First-principles data

Calculations on La3ZnCd (Cmcm) with SOGGA yield an average DOS within approximately ±0.4 eV of the Fermi level of 0.994 states/eV per atom and an enthalpy of mixing ΔH_mix from the I4/mmm end members La₃Zn₂ and La₃Cd₂ of 17.18 meV per atom.
With DFT (LDA), we obtain for KHBr₂ (No. 166) (-3.6% uniaxial strain along [1-100], other dimensions held) a theoretical min. direct gap of 4.327 eV.
Calculations on MgCdZn₂S₄ (No. 160) with DFT (r2SCAN) yield a theoretical band gap of 2.29 eV.
With hybrid DFT (HSE06), we obtain for Al₂CO (No. 115) (+1% biaxial strain in the (001) plane) a theoretical min. direct gap of 2.457 eV.
Calculations on NbWGe (P-62m) with PBEsol+DMFT yield a max. long-lived d moment (PM state) of 0.000 Bohr magnetons, a largest instantaneous d-shell magnetic moment of 1.701 Bohr magnetons and a quasiparticle mass enhancement 1/Z of 1.033.
With r2SCAN+D3(BJ), we obtain for Hf₂TaSe₄Te₂ (No. 156) (+1% uniaxial strain along [1-100]) (remark: without LO-TO splitting) a highest optical phonon frequency at Γ of 231 cm⁻¹.
Calculations on HgZn₃S₃Te (No. 160) (+0.8% uniaxial strain along [1-100]) with DFT (r2SCAN) yield a c of 40.24 Å, a ρ of 5.583 g cm⁻³, an avg. NN distance r_NN of 2.410 Å, a minimum distance from Hg to its nearest neighbors of 2.498 Å, a first-shell Hg bond distance (max.) of 2.787 Å and a mean strain normal to the load axis of -0.315 %.
Calculations on PdCuZn (No. 107) (on the lattice of PdAuZn) with hybrid DFT (HSE06) yield an average DOS within approximately ±0.2 eV of the Fermi level of 0.287 states/eV per atom and a ⟨v_F⟩ of 9.040 10⁵ m/s.
Calculations on Sn₂SiC (No. 156) (+1% uniaxial strain along [0001]) with hybrid DFT (HSE06) yield a theoretical band gap of 0.00 eV.
With DFT (r2SCAN), we obtain for Ta₂MoPd (No. 123) a lattice parameter a of 3.251 Å, a c of 6.276 Å, a ρ of 14.12 g cm⁻³ and an avg. NN distance r_NN of 2.764 Å.
Calculations on Ca₂Ni₃As (No. 166) (on the lattice of Ca2Rh3As) with DFT-PBEsol yield a theoretical band gap of 0.00 eV.
Calculations on Ti₇Ir (No. 200) with DFT (r2SCAN) yield a volume per atom of 16.3 Å^3/atom.
Calculations on RuPt4 (R-3m) with DFT (r2SCAN) yield a lowest ω_opt(Γ) (< 0 if imaginary) of 44.11 cm⁻¹.
With PET-OMat-S (machine-learned potential), we obtain for Ta3NbPt (Cm) a G_VRH of 65.66 GPa, a Hill Young's modulus E_H of 177.8 GPa, a largest normal-mode wavenumber at the simulation cell's Brillouin-zone center of 213.6 cm⁻¹, an enthalpy of mixing ΔH_mix from the I4/m end members Ta₄Pt and Nb₄Pt of -2.041 meV per atom, a Poisson's ratio from the Hill-averaged bulk and shear moduli of 0.354 and a polycrystalline longitudinal elastic wave velocity v_l of 4.307 km s⁻¹.
Calculations on MgGeN₂ (No. 122) with vdW-DF yield an E_f of -0.66 eV per atom.
Calculations on AgAlP₂Se₅S (No. 1) with rVV10 yield a theoretical band gap of 0.93 eV.
With DFT (LDA), we obtain for MgCuCd₂Se₄ (No. 121) an average DOS within approximately ±0.4 eV of the Fermi level of 0.586 states/eV per atom.
Calculations on Ti₄NbCu₃ (No. 123) with hybrid DFT (HSE06) yield an average DOS within approximately ±0.2 eV of the Fermi level of 0.588 states/eV per atom, a spin polarization near the Fermi level of -11.46 % and a largest atomic spin magnetic moment of 0.998 Bohr magnetons.
With DFT (r2SCAN), we obtain for Au2Ge2BiSb (Pm) (-1% uniaxial strain along [001]) (remark: doubtful: the k-mesh, or the interpolation on it, may be too coarse) a cell parameter along the b axis of 4.049 Å and a c of 6.680 Å.
Calculations on Cd₅HgO₆ (No. 12) with r2SCAN+D3(BJ)-ATM yield an E_f of -1.11 eV per atom.
Calculations on CoPtAl₂ (No. 26) with HISS yield a theoretical band gap of 0.00 eV.
Calculations on Sr₂Ag₂PAs (No. 187) with DFT-PBEsol (remark: without LO-TO splitting) yield a highest optical phonon frequency at Γ of 225 cm⁻¹.
With DFT-PBEsol, we obtain for BaCrNiAs2 (I-4m2) (at 4 GPa) (remark: without LO-TO splitting) a highest optical phonon frequency at Γ of 321 cm⁻¹.
With rev-vdW-DF2, we obtain for HfTaGe (I4/mmm) a theoretical band gap of 0.00 eV.